According to DFT-PBEsol, ordered BeZnTe0.5Se1.5 (Pm, No. 6) has a density of 5.113 g cm⁻³, an average nearest-neighbor distance of 2.321 Å, an a of 6.406 Å, a lattice parameter b of 3.859 Å, a lattice parameter c of 6.744 Å and a β (conventional cell) of 90.42 deg.

According to HSE12, the (10-10) face of CdPb2Se3 (P-3m1, No. 164) (thickness t = 14.6 Å) has a CBM depth below vacuum of 3.61 eV.

At the DFT-HSE06 level, the (010) face of Ir3B2 (Fdd2, No. 43) (thickness t = 12.0 Å) shows a calculated band gap of 0.00 eV.

At the DFT-r2SCAN level, a (100)-oriented film of SnRu2Mg2 (around 10 Å in thickness, indices relative to the ordered structure's axes) (remark: doubtful: the cells may be in different spin or electronic states, so their differences needn't come from the stated change) shows a density of electronic states g(E) within roughly 0.2 eV on either side of the Fermi level of 0.838 states/eV per atom.

According to DFT-HSE06, a V_{Pd}[0] center (site 4 of 4) in Pd9TaMg2 (P4/mmm, No. 123) (24-atom cell, chemical potentials of the pure elements) (remark: doubtful: it includes the strain energy of another functional's geometry) has a formation energy E_f of 1.96 eV.

According to PET-MAD-S 1.6 (machine-learned potential), a Pt_{Pd} center (next to 3 Ca and 6 In) in InPdCa (P31m, No. 157) (1/9 substitution) has a substitutional energy of -0.46 eV.

According to DFT-r2SCAN, Al7SiP6As2 (Imm2, No. 44) (intermediate pair) (remark: doubtful: the reference from which the result counts may be unsound) has a binding energy Eb of the defect pair (negative for attraction) of 0.038 eV.

At the DFT-HSE06 level, the (010) face of Cu2CoSc3 (Cmmm, No. 65) (thickness t = 20.2 Å) shows a density of electronic states g(E) within roughly 0.2 eV on either side of the Fermi level of 0.521 states/eV per atom, a spin polarization near the Fermi level of -1.23 % and a maximum local spin moment of 1.562 Bohr magnetons.

According to DFT-r2SCAN, the (100) surface of PtAl3 (Pnma) (10.2 Å film) has an E_vac − EF of 4.28 eV.

At the HISS+SOC level, the (110) face of CuNiYMg (F-43m, No. 216) (thickness t = 9.2 Å) (remark: doubtful: it includes the strain energy of another functional's geometry) shows a surface energy σ of 1.00 J/m2.

At the LDA+SOC level, the (110) surface of V3W (Fm-3m) (10.6 Å film) shows an E_vac − EF of 5.04 eV.

At the DFT-HSE06 level, the (11-20) face of Mn3N (P-6m2, No. 187) (thickness t = 6.4 Å) (remark: doubtful: the result may owe much to the strain of another method's geometry) shows a maximum local spin moment of 4.241 Bohr magnetons.

According to DFT-r2SCAN, BaGeAs2 (I-42d, No. 122) has an electron effective mass of 0.33 m₀.

At the BLYP level, the (100) face of ordered BaSe0.5Te0.5 (Pmmn, No. 59) (thickness t = 11.9 Å) shows a CBM depth below vacuum of 2.21 eV.

At the DFT-r2SCAN level, P substituting for O (3-fold site) in fergusonite YNbO4 (C2/c) (1 in 16) shows a total spin magnetic moment of the cell of 1 Bohr magnetons and a maximum local spin moment of 0.425 Bohr magnetons.

According to DFT (LDA), a B_{Si} center in wurtz-stannite CdCu2SiSe4 (1/4 substitution) (remark: doubtful: it includes the strain energy of another functional's geometry) has a substitutional energy of 1.09 eV.

According to DFT (LDA), ordered CsBaAs0.5Sb0.5 (P4mm, No. 99) has a calculated band gap of 0.67 eV.

At the DFT-r2SCAN level, an In_{i}[0] center in ordered Hf4.5Ti0.5In (P4/mmm, No. 123) (24-atom cell, chemical potentials of the pure elements) shows a formation energy E_f of 2.62 eV.

At the DFT (LDA) level, the (110) face of AlV3 (P4/mmm, No. 123) (thickness t = 8.6 Å) shows a calculated band gap of 0.00 eV. In the lab, bulk AlV3 (phase not stated) shows a band gap of 0 eV (a metal, no gap).

At the DFT-HSE06 level, P substituting for Se in a sheet of Mo2S2SeTe (1 in 6) shows an a of 3.270 Å, a lattice parameter b of 5.634 Å, a vertical distance between the top and bottom atoms of 3.631 Å, an average distance from the dopant site to its 3 nearest neighbors of 2.376 Å and a per-atom area change ΔA/A0 of 0.209 %.

At the DFT (LDA) level, a Zn_{Au} center (next to 5 Au and 6 Cu) in Cu5Au6 (Immm, No. 71) (1/18 substitution) shows a density of electronic states g(E) within roughly 0.4 eV on either side of the Fermi level of 0.284 states/eV per atom.

At the DFT-HSE06 level, the (100) face of ZnRh3Hf4 (I4/mmm, No. 139) (thickness t = 4.6 Å) shows a calculated band gap of 0.00 eV.

According to v2-sregTM, the (010) face of InAg2Mg8 (Imm2, No. 44) (thickness t = 7.1 Å) has a calculated band gap of 0.00 eV.

According to MS-B86bl, a neutral Y vacancy (site 2 of 2) in Y3Pd12Ag (P4/mmm) (32-atom cell, from the pure elements) (remark: doubtful: it includes the strain energy of another functional's geometry) has a formation energy E_f of 5.31 eV.